{"compound": "Co4GaSe8 (cobalt gallium selenide)", "space_group": "F-43m", "system": "(001) surface, 10.0 Å thick film", "method": "PET-OMat-S (machine-learned potential)", "surface energy [J/m^2]": 0.34}
{"compound": "Ti-Nb-Ru compound Ti5NbRu6", "space_group": "Immm", "system": "(001) surface, 13.0 Å thick film", "method": "PBEsol", "surface energy [J/m^2]": 2.75}